DFT (PBE) gives Sr₂Pd₂In in C2/c, monoclinic (+0.8% [001] uniaxial strain) a density of states within about 0.2 eV of the Fermi energy of 0.437 states/eV per atom, an E(ε) − E(0) of 0.274 meV per atom and a uniaxial stress (+ tensile, − compressive) of 0.424 GPa.

DFT (LDA) gives ZnAu₂PbSn₂ in R3m, rhombohedral a volume of 23.2 Å^3/atom.

DFT (PBE) gives HfTi₄Nb₂N₇ in R3m, rhombohedral a calculated density of 7.556 g/cm^3, an average nearest-neighbour interatomic distance of 2.156 Å, a cell parameter a of 3.070 Å, a cell parameter along the c axis of 52.82 Å and an average nearest-neighbor distance at the 6-coordinate Nb site of 2.211 Å.

DFT (r2SCAN) gives Cd₄SSeTe₂ in Pm, monoclinic a hole eff. mass (directional harmonic avg.) of 0.252 m0.

hybrid DFT (HSE06) predicts that HgInAlTe₄ in I-4, tetragonal has a calculated minimum vertical band gap of 1.718 eV.

HSEsol predicts that NaLiO in P6₃/mmc, hexagonal has a calculated energy band gap of 5.06 eV.

DFT (PBE) predicts that Cu₂GaAlO₄ in C2/m, monoclinic (-1% equibiaxial strain in (001)) (remark: doubtful) has an ε⊥ (normal to the (001) plane) of 0.772 %.

PET-OMAD-S+D3(BJ) (machine-learned potential) predicts that SnSSe in C2/m, monoclinic (-0.5% [010] uniaxial strain) has an E(ε) − E(0) of 0.166 meV per atom and a uniaxial stress (+ tensile, − compressive) of -0.471 GPa.

DFT (PBEsol) gives Ba₂LuNbO₆ in P4/mmm, tetragonal (P4/mmm ordering, 33% unlike pairs) (remark: doubtful: it includes the strain energy of another functional's geometry) a total-energy difference E − E(ordered Fm-3m) of 98.61 meV per atom.

SevenNet-l3i5 (machine-learned potential) predicts that Ni₃Os in I4/mmm, tetragonal has a ΔHf of 0.10 eV atom⁻¹.

PET-OMat-S+D3(BJ) (machine-learned potential) predicts that WMoS₃Se in P3m1, trigonal (+2.4% equibiaxial strain in (0001)) has an E(ε) − E(0) of 15.79 meV per atom and a mean in-plane stress σ∥ (positive = tensile) of 5.674 GPa.

DFT (r2SCAN) gives VSeTe in P-3m1, trigonal (P-3m1 ordering, 25% unlike pairs) a density of states within about 0.4 eV of the Fermi energy of 0.282 states/eV per atom, a spin polarisation in the vicinity of the Fermi level of -6.91 % and a largest local spin magnetic moment μ_spin of 1.050 μB.